Hg2Zn2Se3Te (space group #115), H_i^0 defect, supercell size: 32 atoms, reference: pure elements by DFT-r2SCAN -> formation energy 1.47 eV
CoPt3Ni2 (space group #65) by DFT-PBEsol -> calculated band gap 0.00 eV
Fe8Pt3Ni (space group #47), V_Ni^0 defect, supercell size: 48 atoms by DFT-PBEsol -> density of states within about 0.4 eV of the Fermi level 1.120 states/eV per atom, spin polarisation near the Fermi level -29.39 %, net spin moment of the cell 90.62 μB, largest spin moment on one atom 2.766 μB
Pb4Sn2Mg2Te7S (space group #1) by DFT-HSE06 -> calculated band gap 0.94 eV